CsTlOF2 [P4/mmm, no. 123] by r²SCAN → cell volume per atom 18.2 A^3/atom
rock-salt VN by the RPA on formation and cohesion (on PBE's orbitals) → RPA formation energy -1.02 eV/atom, E_coh (RPA) 5.98 eV/atom [expt.: formation enthalpy = -1.126 eV/atom (298 K), cohesive energy = 6.34 eV per atom (NaCl type)]
EuTiN2 [R-3m, no. 166] by r²SCAN → maximum magnetic moment on an individual atom 6.42 μB, magnetization 0.00 T, absolute value of the spin polarization at E_F 0.0 %, energy by which FM order is favored over the best competing order -18 meV per magnetic atom
Be(BF4)F [Pnma, no. 62] by r²SCAN → heat of formation -3.22 eV/atom